DFT results

| compound | space group | system | method | remark | ²⁹Si Fermi contact term [MHz] | ²⁹Si anisotropic hyperfine parameter b (with A∥ = a + 2b) [MHz] |
|---|---|---|---|---|---|---|
| zincblende SiGe | - | C at the Si position complexed with a Si vacancy (CSi–VSi), an ordered alloy, charge +1, spin 1/2, about Cs symmetry, nucleus: Si with 4 Ge at 2.39 to 2.44 Å, 5.63 Å from the atom with the most spin | HSE06 hybrid DFT | sensitive to the k-mesh; the isotropic part lacks core polarization | -15.2 | -2.66 |
| diamond cubic Si | Fd-3m | Ge on Si's site next to interstitial Fe, charge +1, spin 3/2, about Cs symmetry, nucleus: Si with 4 Si at 2.35 to 2.39 Å and 1 Fe at 2.78 Å, 2.78 Å from the atom with the most spin, mean of 2 alike | HSE06 hybrid DFT | the isotropic part lacks core polarization | -4.28 | 0.72 |
| α-quartz SiO2 | P3221, No. 154 | O self-interstitial (O_i), charge +1, spin 1/2, about C1 symmetry, nucleus: Si with 4 O at 1.58 to 1.77 Å, 2.65 Å from the atom with the most spin | PBEsol on HSE06 geometries | the isotropic part lacks core polarization | 12.7 | -0.56 |
| β-Si3N4 | P63/m, No. 176 | O at the N position complexed with a N vacancy (ON–VN), charge +1, spin 1/2, on the N site with 3 Si at a mean 1.73 Å and the N site with 3 Si at a mean 1.74 Å, about Cs symmetry, nucleus: Si with 3 N at 1.71 Å, 2.51 Å from the atom with the most spin | HSE06 hybrid DFT | this charge is never the stable one; the isotropic part lacks core polarization | -268 | -27.3 |
| zincblende SiC | - | C self-interstitial (C_i), 3C polytype, charge 0, spin 1, about D2d symmetry, nucleus: Si with 4 C at 1.88 to 1.90 Å, 3.46 Å from the atom with the most spin, mean of 8 alike | r²SCAN on HSE06 geometries | the isotropic part lacks core polarization | -1.74 | -0.33 |
| sinoite (Si2N2O) | - | Ti at the Si position (TiSi), charge -1, spin 1/2, about C1 symmetry, nucleus: Si with 1 O at 1.64 Å and 3 N at 1.67 to 1.74 Å, 3.09 Å from the atom with the most spin | HSE06 hybrid DFT | the isotropic part lacks core polarization | -33.3 | -1.68 |